Relaxed structures from a DFT study of a Si dangling bond (backed by three C) near the interface of nitrided SiO2 on the polar faces of 4H-SiC

They can include metastable forms and reference structures, such as a clean host or a free molecule. Learned potentials proposed many of the starting structures, and made any amorphous part.

A reaction's end (C83FH4N13O63Si122), relaxed in r2SCAN:
286
Lattice="11.0972 0 0 -0.4268 11.089 0 -0.4669 -0.38 26.8402" pbc="T T T"
C 7.997 0.686 0.538
C 2.039 2.051 0.705
C 3.297 7.283 0.693
C 0.219 7.938 0.683
C 10.138 2.932 0.788
C 6.354 6.508 0.757
N 5.016 1.368 0.921
C 1.223 5.05 0.856
N 8.385 8.776 0.889
N 5.416 9.557 0.867
N 2.46 10.24 0.939
N 10.554 10.962 0.894
N 7.105 3.598 0.968
N 4.203 4.275 0.972
N 9.259 5.816 1.009
Si 9.738 1.126 1.3
Si 6.693 1.891 1.342
Si 5.038 7.844 1.278
Si 2.004 8.542 1.33
Si 10.057 9.279 1.291
Si 7.114 9.998 1.252
Si 1.587 0.317 1.353
Si 3.768 2.579 1.357
Si 0.773 3.322 1.416
Si 8.787 4.126 1.425
Si 5.852 4.768 1.431
Si 2.953 5.507 1.418
Si 8.059 7.068 1.406
Si 4.149 10.748 1.357
Si -0.149 6.241 1.462
C 1.588 0.369 3.246
C 9.693 1.124 3.209
C 6.72 1.846 3.238
C 5.003 7.763 3.198
C 2.002 8.488 3.229
C 10.136 9.23 3.208
C 7.138 10.018 3.185
C 4.151 10.724 3.247
C 3.723 2.581 3.256
C 0.755 3.324 3.287
C 8.841 4.078 3.296
C 5.866 4.819 3.3
C 2.891 5.555 3.29
C -0.109 6.278 3.315
C 7.99 7.048 3.281
Si 8.847 10.477 3.841
Si 6.286 0.131 3.874
Si 3.296 0.86 3.887
Si 0.309 1.595 3.879
Si 8.416 2.343 3.884
Si 5.436 3.079 3.894
Si 2.463 3.819 3.907
Si 10.557 4.551 3.917
Si 7.567 5.318 3.918
Si 4.592 6.053 3.901
Si 1.6 6.777 3.904
Si 9.7 7.529 3.903
Si 6.709 8.288 3.858
Si 3.72 8.996 3.86
Si 0.731 9.73 3.87
C 6.285 0.128 5.779
C 3.299 0.863 5.785
C 0.309 1.597 5.775
C 8.421 2.34 5.781
C 5.441 3.083 5.786
C 2.456 3.824 5.794
C 10.558 4.559 5.8
C 7.566 5.314 5.801
C 4.589 6.053 5.791
C 1.597 6.781 5.797
C 9.698 7.527 5.792
C 6.703 8.273 5.77
C 3.72 8.994 5.772
C 0.736 9.727 5.771
C 8.845 10.47 5.752
Si 1.59 0.36 6.394
Si 9.699 1.1 6.389
Si 6.716 1.849 6.412
Si 3.736 2.59 6.407
Si 0.745 3.325 6.404
Si 8.842 4.074 6.403
Si 5.861 4.813 6.417
Si 2.885 5.553 6.411
Si -0.119 6.294 6.407
Si 7.988 7.04 6.413
Si 5.003 7.774 6.413
Si 2.016 8.503 6.417
Si 10.126 9.248 6.407
Si 7.137 9.989 6.401
Si 4.15 10.719 6.408
C 1.593 0.355 8.279
C 9.698 1.095 8.273
C 6.714 1.852 8.306
C 3.741 2.593 8.29
C 0.745 3.327 8.288
C 8.836 4.079 8.279
C 5.856 4.811 8.309
C 2.886 5.553 8.294
C -0.125 6.299 8.287
C 7.989 7.036 8.31
C 5 7.768 8.31
C 2.014 8.502 8.32
C 10.127 9.251 8.305
C 7.135 9.985 8.3
C 4.148 10.718 8.31
Si -0.108 -0.114 8.933
Si 7.995 0.619 8.932
Si 5.005 1.356 8.938
Si 2.042 2.07 8.886
Si 10.102 2.829 8.865
Si 7.139 3.582 8.934
Si 4.152 4.317 8.946
Si 1.172 5.086 8.89
Si 9.275 5.796 8.93
Si 6.28 6.537 8.94
Si 0.3 8.013 8.949
Si 8.42 8.763 8.937
Si 5.428 9.487 8.944
Si 3.295 7.27 8.954
Si 2.438 10.226 8.953
C 10.095 2.827 10.716
C -0.101 -0.106 10.842
C 7.996 0.624 10.835
C 5 1.356 10.839
C 2.052 2.059 10.751
C 7.145 3.586 10.833
C 1.173 5.098 10.755
C 9.278 5.794 10.837
C 6.281 6.536 10.839
C 8.421 8.771 10.836
C 5.422 9.477 10.85
C 4.154 4.319 10.859
C 3.285 7.262 10.866
C 0.286 8.009 10.862
C 2.432 10.22 10.871
Si 0.74 3.326 11.156
Si 9.718 1.136 11.439
Si 6.707 1.862 11.447
Si 8.874 4.055 11.438
Si 7.995 7.039 11.438
Si 1.598 0.386 11.506
Si 3.711 2.59 11.466
Si 5.872 4.813 11.479
Si 2.852 5.531 11.495
Si -0.114 6.268 11.492
Si 4.991 7.743 11.488
Si 1.989 8.488 11.492
Si 10.125 9.272 11.479
Si 7.128 9.991 11.457
Si 4.148 10.717 11.471
C 0.743 3.32 12.881
C 9.733 1.164 13.339
C 6.692 1.871 13.322
C 7.996 7.055 13.313
C 3.696 2.601 13.377
C 8.91 4.043 13.355
C 5.912 4.824 13.395
C 2.834 5.495 13.44
C -0.124 6.245 13.448
C 4.976 7.716 13.419
C 1.969 8.478 13.381
C 10.115 9.304 13.391
C 7.117 9.995 13.357
C 4.146 10.701 13.373
C 1.601 0.408 13.505
Si 0.367 1.831 13.907
Si 8.417 2.355 13.93
Si 2.22 3.726 13.899
Si -0.366 4.374 13.909
Si 7.671 5.319 13.931
Si 6.697 8.256 13.936
Si 3.682 8.971 13.935
Si 6.266 0.151 13.966
Si 3.343 0.882 14.024
Si 5.429 3.121 13.99
Si 9.681 7.576 13.97
Si 8.816 10.549 13.956
Si 4.564 5.953 14.067
Si 1.571 6.723 14.094
Si 0.715 9.738 14.08
C 0.744 3.287 15.203
O 7.979 5.43 15.54
F 6.642 8.258 15.544
O 8.405 2.204 15.574
O 3.472 8.907 15.567
O 8.574 10.748 15.592
N 6.325 0.405 15.727
O 3.665 0.964 15.651
N 5.39 3.107 15.745
O 4.584 5.688 15.712
N 9.507 7.758 15.68
N 0.714 9.427 15.828
N 1.637 6.791 15.871
Si 7.962 0.773 16.221
Si 5.074 1.49 16.312
H 0.728 3.261 16.292
Si 2.092 8.434 16.312
Si 9.02 6.286 16.439
Si 5.051 4.496 16.742
O 10.402 5.417 16.678
Si 10.453 8.766 16.72
H 4.639 8.899 17.094
Si 0.627 6.247 17.194
H 5.536 10.139 17.226
O 6.207 5.099 17.704
O 0.024 7.672 17.731
O 4.969 9.54 17.739
O 7.948 0.87 17.797
O 3.946 3.949 17.837
O 8.318 6.684 17.8
O 2.539 8.438 17.839
O 4.964 1.554 17.928
O 9.728 9.677 17.851
O 1.192 5.657 18.614
Si 6.96 6.254 18.556
O 0.472 0.562 18.72
O 6.06 7.562 18.706
Si 4.072 2.631 18.793
O 2.613 2.002 19.048
Si 10.108 10.491 19.198
Si 7.752 0.485 19.358
Si 2.541 8.839 19.402
O 2.225 10.424 19.49
O 6.224 10.429 19.537
Si 1.829 0.721 19.595
Si 5.587 8.883 19.562
O 9.204 -0.002 19.825
O 7.516 5.656 19.941
Si 0.734 6.372 20.045
O 4.021 8.686 19.988
O 10.197 6.224 20.138
O 1.483 7.826 20.117
O 7.509 1.864 20.154
O 4.74 2.903 20.228
O -0.315 9.782 20.528
Si 8.881 5.514 20.796
O 9.07 3.908 21.024
O 6.282 8.437 21.012
O 1.393 0.871 21.163
Si 8.01 2.745 21.427
O 1.242 5.632 21.4
Si 5.207 2.672 21.76
Si 0.234 10.648 21.814
O 6.632 3.415 21.986
O 5.481 1.115 22.129
O 7.617 10.423 22.12
O 8.6 6.213 22.212
Si 6.596 9.194 22.372
O 8.704 1.806 22.55
O 10.549 -0.033 22.777
O 4.037 3.156 22.754
O 1.31 9.898 22.77
Si 8.997 0.276 23.001
Si 1.323 5.774 23.004
O 5.287 9.805 23.109
O 2.363 6.927 23.45
O 7.29 8.19 23.405
Si 5.306 0.226 23.469
Si 7.734 6.659 23.477
O 1.867 4.373 23.569
O 6.427 5.716 23.67
O -0.079 6.106 23.729
O 3.747 0.242 23.828
Si 3.227 3.668 24.046
Si 2.073 10.367 24.128
O 8.654 -0.041 24.572
O 6.17 0.804 24.74
O 4.612 7.323 24.709
O 4.233 4.685 24.803
Si 5.328 5.87 24.831
O 8.655 6.598 24.789
Si 3.015 7.536 24.788
O 2.611 9.077 24.919
O 1.534 0.14 25.094
O 2.687 2.532 25.07
Si 10.124 6.053 25.078
O -0.027 2.178 25.201
O 8.284 2.328 25.339
O 9.943 4.471 25.445
Si 7.621 0.821 25.49
Si 1.449 1.655 25.663
Si 9.738 2.903 25.803
O 2.534 6.717 26.116
O -0.273 7.128 26.117
O 6.166 5.869 26.21
H 0.795 4.679 26.605

A reaction's end (C83FH4N13O63Si122), relaxed in r2SCAN:
286
Lattice="11.0972 0 0 -0.4268 11.089 0 -0.4669 -0.38 26.8402" pbc="T T T"
C 7.985 0.706 0.52
C 2.025 2.063 0.691
C 6.343 6.52 0.719
C 3.286 7.293 0.669
C 0.207 7.951 0.66
C 10.129 2.942 0.774
C 1.215 5.061 0.839
N 5.405 9.57 0.84
N 5.004 1.381 0.898
N 7.094 3.611 0.944
N 4.192 4.289 0.945
N 8.374 8.79 0.86
N 2.449 10.254 0.916
N 10.543 10.974 0.872
N 9.25 5.827 0.98
Si 7.103 10.012 1.229
Si 1.576 0.328 1.336
Si 9.728 1.138 1.285
Si 6.68 1.906 1.326
Si 3.756 2.592 1.337
Si 5.027 7.857 1.253
Si 1.993 8.555 1.306
Si 10.045 9.292 1.27
Si 4.138 10.762 1.336
Si 0.763 3.335 1.402
Si 8.776 4.139 1.406
Si 5.842 4.781 1.405
Si 2.943 5.519 1.401
Si -0.159 6.253 1.44
Si 8.049 7.08 1.376
C 1.577 0.382 3.225
C 9.683 1.137 3.189
C 6.709 1.861 3.217
C 3.712 2.596 3.233
C 4.993 7.776 3.17
C 1.991 8.501 3.203
C 10.125 9.242 3.184
C 7.128 10.032 3.159
C 4.141 10.737 3.223
C 0.745 3.338 3.268
C 8.83 4.091 3.273
C 5.855 4.833 3.272
C 2.882 5.567 3.268
C -0.12 6.291 3.291
C 7.978 7.061 3.251
Si 6.698 8.301 3.833
Si 3.709 9.009 3.837
Si 0.721 9.742 3.848
Si 8.837 10.49 3.82
Si 6.276 0.144 3.852
Si 3.286 0.873 3.866
Si 0.299 1.608 3.86
Si 8.406 2.356 3.864
Si 5.425 3.094 3.872
Si 2.453 3.833 3.888
Si 10.546 4.565 3.897
Si 7.556 5.332 3.895
Si 4.583 6.067 3.878
Si 1.59 6.79 3.882
Si 9.689 7.542 3.879
C 6.694 8.286 5.742
C 3.71 9.007 5.745
C 0.726 9.739 5.747
C 8.835 10.483 5.728
C 6.275 0.141 5.754
C 3.289 0.877 5.76
C 0.299 1.611 5.752
C 8.411 2.354 5.757
C 5.431 3.098 5.761
C 2.447 3.838 5.771
C 10.547 4.573 5.776
C 7.556 5.328 5.776
C 4.579 6.067 5.766
C 1.586 6.794 5.772
C 9.687 7.54 5.766
Si 1.58 0.374 6.372
Si 9.689 1.113 6.367
Si 6.706 1.863 6.389
Si 3.726 2.604 6.385
Si 0.735 3.339 6.382
Si 8.832 4.088 6.38
Si 5.851 4.828 6.394
Si 2.875 5.567 6.389
Si -0.129 6.308 6.384
Si 7.978 7.054 6.391
Si 4.993 7.788 6.39
Si 2.007 8.517 6.394
Si 10.116 9.262 6.384
Si 7.128 10.002 6.378
Si 4.14 10.733 6.385
C 9.689 1.109 8.247
C 1.583 0.369 8.253
C 6.705 1.867 8.279
C 3.732 2.608 8.264
C 0.735 3.341 8.263
C 8.826 4.093 8.254
C 5.847 4.826 8.283
C 2.877 5.567 8.269
C -0.134 6.313 8.262
C 7.98 7.05 8.284
C 4.991 7.782 8.283
C 2.005 8.516 8.294
C 10.118 9.264 8.279
C 7.126 9.999 8.274
C 4.138 10.731 8.283
Si 10.092 2.842 8.842
Si -0.118 -0.101 8.909
Si 7.985 0.634 8.908
Si 4.996 1.371 8.913
Si 2.033 2.084 8.863
Si 7.129 3.597 8.91
Si 4.143 4.332 8.923
Si 1.162 5.1 8.866
Si 9.266 5.81 8.908
Si 6.271 6.551 8.919
Si 3.287 7.284 8.931
Si 0.291 8.027 8.926
Si 8.411 8.777 8.914
Si 5.419 9.5 8.919
Si 2.429 10.24 8.928
C 2.043 2.074 10.725
C 10.085 2.84 10.692
C 1.163 5.112 10.728
C -0.111 -0.092 10.816
C 7.987 0.639 10.806
C 4.991 1.371 10.809
C 7.136 3.603 10.806
C 4.146 4.334 10.833
C 9.269 5.807 10.812
C 6.274 6.55 10.816
C 3.278 7.276 10.839
C 0.278 8.023 10.837
C 8.413 8.784 10.809
C 5.412 9.49 10.82
C 2.422 10.235 10.841
Si 0.731 3.34 11.131
Si 9.708 1.149 11.415
Si 6.698 1.878 11.419
Si 3.703 2.606 11.441
Si 8.864 4.069 11.415
Si 7.988 7.053 11.419
Si 7.118 10.005 11.43
Si 4.139 10.732 11.44
Si 1.588 0.4 11.48
Si 5.864 4.828 11.459
Si 2.843 5.546 11.468
Si -0.123 6.282 11.468
Si 4.984 7.757 11.469
Si 1.983 8.502 11.467
Si 10.117 9.285 11.456
C 0.733 3.334 12.856
C 9.724 1.175 13.316
C 6.683 1.889 13.289
C 8.9 4.056 13.332
C 7.99 7.069 13.289
C 7.107 10.01 13.318
C 4.135 10.719 13.331
C 3.687 2.617 13.351
C 5.903 4.838 13.376
C 2.823 5.51 13.406
C -0.131 6.26 13.426
C 4.967 7.729 13.392
C 1.966 8.492 13.352
C 10.11 9.317 13.37
C 1.59 0.422 13.473
Si 6.253 0.164 13.927
Si 0.358 1.844 13.881
Si 8.405 2.365 13.905
Si 2.212 3.743 13.871
Si -0.377 4.388 13.882
Si 7.662 5.336 13.909
Si 9.672 7.588 13.941
Si 6.681 8.272 13.946
Si 3.684 8.992 13.913
Si 8.799 10.559 13.922
Si 3.332 0.894 13.987
Si 5.421 3.134 13.972
Si 4.55 5.97 14.04
Si 1.567 6.74 14.064
Si 0.717 9.75 14.055
C 0.733 3.305 15.178
O 8.395 2.198 15.547
O 7.979 5.431 15.522
O 3.478 8.966 15.534
O 3.633 0.976 15.613
O 6.562 8.249 15.58
O 8.534 10.733 15.565
N 6.297 0.424 15.67
N 5.374 3.11 15.734
O 4.526 5.673 15.677
N 9.501 7.78 15.661
N 1.636 6.808 15.844
N 0.734 9.437 15.807
H 7.309 8.606 16.071
Si 7.914 0.768 16.176
Si 5.052 1.472 16.274
H 0.718 3.28 16.267
Si 2.138 8.45 16.281
Si 8.995 6.31 16.42
Si 5.004 4.502 16.715
O 10.373 5.449 16.691
Si -0.614 8.777 16.688
Si 0.626 6.263 17.164
O 6.122 5.18 17.688
O 8.229 6.769 17.739
O 0.04 7.691 17.713
O 7.91 0.871 17.757
O 3.915 3.934 17.817
O 2.6 8.429 17.808
O 9.739 9.679 17.812
O 4.903 1.518 17.891
Si 6.87 6.353 18.503
O 1.175 5.662 18.588
Si 3.99 2.589 18.732
O 5.972 7.688 18.685
O 0.282 0.639 18.787
O 2.502 1.993 18.929
Si 10.006 10.47 19.196
Si 7.619 0.396 19.266
Si 2.477 8.859 19.346
O 6.034 10.346 19.324
O 2.078 10.426 19.358
Si 1.719 0.742 19.538
Si 5.54 8.839 19.739
O 9.006 -0.225 19.774
O 7.438 5.81 19.913
Si 0.693 6.381 20.003
O 3.952 8.789 19.988
O 7.413 1.751 20.12
O 10.148 6.225 20.084
O 1.436 7.843 20.078
O 4.615 2.772 20.199
O -0.384 9.809 20.537
Si 8.813 5.534 20.721
O 8.926 3.907 20.857
O 1.403 0.874 21.137
O 6.236 8.45 21.142
Si 7.913 2.725 21.326
O 1.183 5.651 21.367
F 4.649 5.645 21.462
Si 5.119 2.607 21.717
Si 0.203 10.681 21.8
O 6.534 3.397 21.885
H 5.425 5.64 21.985
O 5.465 1.068 22.127
O 7.589 10.451 22.132
O 8.571 6.168 22.184
O 8.647 1.856 22.485
Si 6.612 9.226 22.491
O 10.521 0.055 22.747
O 3.978 3.056 22.753
O 1.259 9.917 22.767
Si 8.967 0.345 22.978
Si 1.295 5.786 22.966
O 5.317 9.814 23.249
O 2.321 6.944 23.423
O 7.371 8.201 23.445
Si 5.282 0.247 23.511
O 1.843 4.382 23.52
Si 7.75 6.647 23.464
O 6.38 5.762 23.596
O -0.105 6.115 23.702
O 3.718 0.235 23.832
Si 3.188 3.66 24.009
Si 2.034 10.37 24.125
O 8.617 0.02 24.544
O 4.219 4.683 24.729
O 4.577 7.334 24.662
O 6.133 0.88 24.759
Si 5.288 5.884 24.795
O 8.63 6.516 24.788
Si 2.978 7.539 24.761
O 2.568 9.075 24.908
O 1.506 0.143 25.094
O 2.644 2.553 25.06
Si 10.129 6.046 25.068
O -0.058 2.16 25.182
O 8.265 2.374 25.326
O 9.983 4.468 25.441
Si 7.596 0.872 25.489
Si 1.422 1.661 25.657
Si 9.732 2.91 25.797
O 2.527 6.708 26.091
O -0.292 7.148 26.088
O 6.136 5.879 26.162
H 0.794 4.686 26.589

A reaction's end (C83FH4N13O63Si122), relaxed in HSE06:
286
Lattice="11.0972 0 0 -0.4268 11.089 0 -0.4669 -0.38 26.8402" pbc="T T T"
C 7.993 0.699 0.565
C 2.036 2.058 0.729
C 3.291 7.287 0.703
C 0.208 7.941 0.692
C 10.136 2.936 0.821
C 6.34 6.513 0.76
N 5.011 1.372 0.949
C 1.219 5.055 0.883
N 8.378 8.783 0.908
N 5.41 9.562 0.89
N 10.549 10.966 0.918
N 7.1 3.603 0.994
N 4.199 4.28 0.994
N 9.251 5.818 1.028
N 2.455 10.245 0.962
Si 9.735 1.13 1.327
Si 5.03 7.85 1.3
Si 1.995 8.545 1.346
Si 10.05 9.283 1.312
Si 7.108 10.004 1.274
Si 1.582 0.32 1.374
Si 6.686 1.898 1.371
Si 3.765 2.584 1.382
Si 0.772 3.328 1.443
Si 2.951 5.512 1.441
Si 8.05 7.072 1.417
Si 4.144 10.753 1.383
Si 8.78 4.131 1.451
Si 5.847 4.773 1.452
Si -0.157 6.244 1.482
C 9.688 1.128 3.228
C 4.997 7.768 3.212
C 1.995 8.491 3.241
C 10.13 9.233 3.222
C 7.133 10.024 3.199
C 1.583 0.374 3.262
C 6.715 1.85 3.258
C 3.718 2.586 3.274
C 0.751 3.328 3.307
C 8.835 4.082 3.315
C 5.86 4.823 3.316
C 2.887 5.559 3.307
C -0.116 6.282 3.331
C 7.981 7.051 3.29
C 4.146 10.727 3.266
Si 6.281 0.134 3.89
Si 3.291 0.864 3.902
Si 0.304 1.598 3.895
Si 8.412 2.346 3.901
Si 5.431 3.084 3.909
Si 2.459 3.823 3.922
Si 10.552 4.555 3.932
Si 7.561 5.323 3.931
Si 4.588 6.058 3.915
Si 1.595 6.781 3.917
Si 9.693 7.532 3.913
Si 6.702 8.293 3.869
Si 3.713 8.999 3.873
Si 0.726 9.733 3.881
Si 8.842 10.48 3.855
C 6.28 0.13 5.788
C 3.294 0.866 5.793
C 0.304 1.599 5.784
C 8.416 2.343 5.79
C 5.437 3.086 5.795
C 2.452 3.826 5.803
C 10.553 4.561 5.808
C 7.561 5.318 5.809
C 4.585 6.056 5.799
C 1.591 6.783 5.803
C 9.692 7.53 5.797
C 6.699 8.275 5.775
C 3.714 8.996 5.778
C 0.731 9.729 5.777
C 8.84 10.472 5.759
Si 1.585 0.362 6.399
Si 9.693 1.101 6.395
Si 6.711 1.852 6.419
Si 3.732 2.592 6.412
Si 0.74 3.327 6.409
Si 8.837 4.076 6.407
Si 5.856 4.816 6.422
Si 2.88 5.555 6.415
Si -0.124 6.297 6.41
Si 7.983 7.043 6.419
Si 4.998 7.777 6.418
Si 2.011 8.506 6.421
Si 10.121 9.251 6.411
Si 7.133 9.991 6.407
Si 4.145 10.721 6.413
C 1.588 0.356 8.277
C 9.693 1.095 8.273
C 6.71 1.853 8.307
C 3.738 2.595 8.289
C 0.74 3.328 8.289
C 8.831 4.08 8.277
C 5.852 4.812 8.308
C 2.882 5.553 8.291
C -0.13 6.301 8.285
C 7.987 7.037 8.311
C 4.997 7.77 8.308
C 2.008 8.504 8.317
C 10.123 9.252 8.304
C 7.132 9.986 8.3
C 4.143 10.719 8.309
Si -0.112 -0.113 8.931
Si 7.99 0.62 8.932
Si 5.001 1.358 8.936
Si 2.039 2.07 8.883
Si 10.096 2.83 8.861
Si 7.135 3.584 8.934
Si 4.149 4.319 8.944
Si 1.167 5.088 8.884
Si 9.273 5.794 8.929
Si 6.277 6.537 8.936
Si 3.289 7.27 8.945
Si 0.295 8.013 8.947
Si 8.417 8.765 8.936
Si 5.425 9.488 8.94
Si 2.434 10.227 8.949
C 2.05 2.06 10.742
C 10.088 2.827 10.707
C 1.168 5.1 10.744
C -0.104 -0.105 10.833
C 7.991 0.623 10.83
C 4.995 1.358 10.828
C 7.142 3.587 10.826
C 9.277 5.787 10.83
C 6.281 6.535 10.829
C 3.278 7.259 10.846
C 8.42 8.771 10.83
C 5.419 9.477 10.839
C 4.152 4.321 10.851
C 0.282 8.008 10.854
C 2.427 10.22 10.859
Si 0.735 3.326 11.136
Si 9.713 1.138 11.428
Si 6.702 1.864 11.438
Si 8.868 4.049 11.439
Si 8 7.034 11.419
Si 1.594 0.388 11.495
Si 3.708 2.593 11.456
Si 5.871 4.812 11.473
Si 2.846 5.531 11.48
Si -0.117 6.267 11.485
Si 4.982 7.739 11.461
Si 1.988 8.485 11.475
Si 10.125 9.274 11.47
Si 7.125 9.99 11.452
Si 4.143 10.719 11.454
C 0.735 3.322 12.86
C 9.731 1.167 13.314
C 6.683 1.873 13.303
C 8.007 7.048 13.288
C 4.139 10.702 13.343
C 3.691 2.608 13.362
C 8.903 4.03 13.359
C 5.913 4.824 13.387
C 2.824 5.493 13.415
C -0.129 6.244 13.441
C 4.964 7.707 13.371
C 1.975 8.471 13.359
C 10.124 9.307 13.378
C 7.115 9.988 13.358
C 1.597 0.411 13.48
Si 6.253 0.157 13.948
Si 0.358 1.832 13.881
Si 8.404 2.33 13.942
Si 2.212 3.727 13.874
Si -0.375 4.37 13.891
Si 7.674 5.317 13.923
Si 6.686 8.228 13.871
Si 3.69 8.971 13.907
Si 8.825 10.559 13.941
Si 3.338 0.885 13.995
Si 5.426 3.12 13.987
Si 4.551 5.947 14.039
Si 9.685 7.583 13.954
Si 1.569 6.721 14.077
Si 0.735 9.736 14.052
C 0.735 3.292 15.173
O 7.983 5.455 15.531
F 6.597 8.064 15.466
O 3.518 8.901 15.533
O 3.64 0.974 15.615
O 8.364 2.129 15.562
O 8.634 10.783 15.563
N 6.283 0.406 15.681
N 5.372 3.112 15.748
O 4.533 5.667 15.677
N 9.523 7.793 15.673
N 0.781 9.418 15.795
N 1.639 6.78 15.858
Si 7.912 0.683 16.254
Si 5.056 1.474 16.283
H 0.719 3.261 16.261
Si 2.162 8.417 16.281
Si 8.986 6.338 16.438
Si 5.009 4.505 16.729
O 10.349 5.46 16.726
Si -0.562 8.783 16.682
H 6.313 9.361 16.94
H 7.794 9.049 17.093
Si 0.618 6.253 17.18
O 7.133 9.715 17.29
O 6.1 5.227 17.7
O 8.179 6.836 17.725
O 0.061 7.689 17.714
O 7.829 1.081 17.806
O 3.931 3.935 17.84
O 2.618 8.43 17.811
O 9.858 9.718 17.809
O 4.879 1.513 17.895
Si 6.851 6.387 18.533
O 1.161 5.657 18.61
Si 3.993 2.586 18.751
O 5.926 7.7 18.769
O 0.239 0.712 18.864
O 2.505 1.999 18.958
Si 9.996 10.502 19.214
Si 7.568 0.411 19.257
Si 2.446 8.868 19.344
O 2.015 10.425 19.328
O 5.917 10.434 19.466
Si 1.702 0.76 19.564
O 8.513 10.79 19.687
Si 5.499 8.888 19.805
O 7.452 5.814 19.908
Si 0.677 6.383 20.022
O 3.903 8.8 20.021
O 10.14 6.213 20.112
O 1.403 7.852 20.069
O 7.431 1.721 20.196
O 4.622 2.779 20.218
O -0.415 9.865 20.576
Si 8.803 5.524 20.75
O 8.921 3.902 20.886
O 1.44 0.878 21.17
O 6.192 8.479 21.196
Si 7.913 2.72 21.367
O 1.189 5.681 21.394
Si 5.125 2.62 21.743
Si 0.204 10.715 21.837
O 6.534 3.404 21.901
O 5.444 1.094 22.196
O 8.561 6.156 22.207
O 7.651 10.428 22.163
O 8.634 1.866 22.544
Si 6.638 9.236 22.533
O 3.975 3.13 22.741
O 10.539 0.115 22.79
O 1.249 9.937 22.803
Si 8.977 0.358 23.021
Si 1.29 5.786 22.998
O 5.37 9.85 23.311
O 1.832 4.375 23.531
Si 7.736 6.622 23.493
O 2.338 6.921 23.46
O 7.369 8.178 23.463
Si 5.293 0.262 23.572
O 6.398 5.73 23.676
O -0.096 6.118 23.748
O 3.731 0.214 23.888
Si 3.184 3.671 24.028
Si 2.033 10.366 24.162
O 8.611 0.025 24.58
O 4.58 7.327 24.692
O 6.135 0.902 24.82
O 4.198 4.692 24.765
Si 5.291 5.875 24.831
O 8.642 6.522 24.807
Si 2.985 7.528 24.799
O 2.548 9.057 24.929
O 1.516 0.145 25.136
O 2.648 2.551 25.067
Si 10.129 6.048 25.108
O -0.044 2.17 25.233
O 8.281 2.373 25.379
Si 7.603 0.877 25.535
O 9.99 4.472 25.491
Si 1.435 1.664 25.691
Si 9.744 2.914 25.846
O 2.542 6.717 26.14
O -0.296 7.139 26.14
O 6.103 5.873 26.22
H 0.792 4.679 26.634
